Calculated properties

PET-OMat-S (machine-learned potential) gives HfSeH2 in I4mm a VRH shear modulus G of 67.32 GPa, a Hill-averaged Young's modulus of 160.0 GPa, an elastic modulus C11 of 253.2 GPa, an elastic modulus C12 of 8.29 GPa, an elastic modulus C13 of 32.61 GPa and an elastic modulus C33 of 137.0 GPa.

PET-MAD-S 1.6 (machine-learned potential) gives PtV3N in Pm-3m a VRH shear modulus G of 65.11 GPa, a Hill-averaged Young's modulus of 178.2 GPa, an elastic modulus C11 of 368.0 GPa, an elastic modulus C12 of 154.7 GPa, an elastic modulus C44 of 46.26 GPa and a Poisson's ratio from the Hill-averaged bulk and shear moduli of 0.368.

DFT (PBEsol) predicts that Al4BAs4Sb in R3m has a VRH shear modulus G of 35.66 GPa, a Hill-averaged Young's modulus of 91.62 GPa, an elastic modulus C11 of 114.4 GPa, an elastic modulus C12 of 47.45 GPa, an elastic modulus C13 of 40.19 GPa and an elastic modulus C33 of 157.8 GPa.

rVV10 predicts that PtTeClF in P-1 has a VRH shear modulus G of 14.48 GPa, a Hill-averaged Young's modulus of 37.59 GPa, a maximum phonon frequency at Γ (simulation cell) of 348.7 cm^-1 and a Poisson's ratio from the Hill-averaged bulk and shear moduli of 0.297.

PET-MAD-S 1.6 (machine-learned potential) gives Al2GaAs3 in P31m a VRH shear modulus G of 39.66 GPa, a Hill-averaged Young's modulus of 99.58 GPa, an elastic modulus C11 of 126.7 GPa, an elastic modulus C12 of 45.39 GPa, an elastic modulus C13 of 30.00 GPa and an elastic modulus C33 of 146.6 GPa.

PET-OMAD-S (machine-learned potential) gives Zr2S in P63/mmc a VRH shear modulus G of 48.04 GPa, a Hill-averaged Young's modulus of 126.0 GPa, an elastic modulus C11 of 152.7 GPa, an elastic modulus C12 of 73.74 GPa, an elastic modulus C13 of 86.66 GPa and an elastic modulus C33 of 219.9 GPa.

DFT (PBEsol) predicts that TlLaO3 in P6_3/mmc has a VRH shear modulus G of 41.45 GPa, a Hill-averaged Young's modulus of 111.9 GPa, an elastic modulus C11 of 190.4 GPa, an elastic modulus C12 of 99.00 GPa and an elastic modulus C13 of 102.4 GPa.

PET-OMat-S (machine-learned potential) gives ordered AlP0.75As0.25 in P-4m2 a VRH shear modulus G of 45.01 GPa, a Hill-averaged Young's modulus of 113.3 GPa, an elastic modulus C11 of 146.9 GPa, an elastic modulus C12 of 30.87 GPa, an elastic modulus C13 of 57.75 GPa and an elastic modulus C33 of 119.0 GPa.

DFT (PBEsol) gives MoSiGe in P3_212 a VRH shear modulus G of 136.0 GPa, a Hill-averaged Young's modulus of 332.5 GPa, a maximum phonon frequency at Γ (simulation cell) of 355.7 cm^-1, an excess enthalpy over a mechanical mixture of P6222 MoSi2 and P6222 MoGe2 of 28.45 meV per atom, a Poisson's ratio from the Hill-averaged bulk and shear moduli of 0.222 and an isotropic aggregate VP of 7.003 km s⁻¹.

MACE-MPA-0 (machine-learned potential) predicts that Ta3C2S in P6_3/mmc has a VRH shear modulus G of 103.4 GPa, a Hill-averaged Young's modulus of 275.1 GPa, an elastic modulus C11 of 446.6 GPa, an elastic modulus C12 of 151.8 GPa, an elastic modulus C13 of 231.6 GPa and an elastic modulus C33 of 318.6 GPa.

DFT (LDA) gives Rh3P3ICl5 in P31m a VRH shear modulus G of 16.14 GPa, a Hill-averaged Young's modulus of 42.52 GPa, a maximum phonon frequency at Γ (simulation cell) of 601.8 cm^-1, an excess enthalpy over a mechanical mixture of P3m1 RhPCl2 and P3m1 RhPI2 of 8.733 meV per atom and a Poisson's ratio from the Hill-averaged bulk and shear moduli of 0.317.

PET-OMat-S (machine-learned potential) gives InAgGeTe2S2 in C2 a VRH shear modulus G of 13.20 GPa, a Hill-averaged Young's modulus of 33.47 GPa, a maximum phonon frequency at Γ (simulation cell) of 339.5 cm^-1, an excess enthalpy over a mechanical mixture of I-4 AgInGeS4 and I-4 AgInGeTe4 of 12.33 meV per atom, a Poisson's ratio from the Hill-averaged bulk and shear moduli of 0.268 and an isotropic aggregate VP of 2.934 km s⁻¹.

Stillinger-Weber (force field) predicts that Zn5HgS4Se2 in P3m1 has a VRH shear modulus G of 29.25 GPa, a Hill-averaged Young's modulus of 78.35 GPa, an elastic modulus C11 of 120.0 GPa, an elastic modulus C12 of 60.69 GPa, an elastic modulus C13 of 59.67 GPa and an elastic modulus C33 of 133.1 GPa.

MACE-MPA-0 (machine-learned potential) gives Zn2CdMgS4 in Cm a VRH shear modulus G of 23.42 GPa, a Hill-averaged Young's modulus of 62.33 GPa, a maximum phonon frequency at Γ (simulation cell) of 321.2 cm^-1, an excess enthalpy over a mechanical mixture of Cm CdZnS2 and Cm MgZnS2 of 1.722 meV per atom, a Poisson's ratio from the Hill-averaged bulk and shear moduli of 0.330 and an isotropic aggregate VP of 5.011 km s⁻¹.

SevenNet-l3i5 (machine-learned potential) predicts that InAu3Sb2 in I4/mmm has a VRH shear modulus G of 10.30 GPa, a Hill-averaged Young's modulus of 29.48 GPa, an elastic modulus C11 of 91.91 GPa, an elastic modulus C12 of 79.72 GPa, an elastic modulus C13 of 58.00 GPa and an elastic modulus C33 of 79.55 GPa.

PET-MAD-S 1.6 (machine-learned potential) predicts that In2AgPSe2 in I-4m2 has a VRH shear modulus G of 17.81 GPa, a Hill-averaged Young's modulus of 48.01 GPa, an elastic modulus C11 of 82.24 GPa, an elastic modulus C12 of 29.17 GPa, an elastic modulus C13 of 44.88 GPa and an elastic modulus C33 of 70.46 GPa.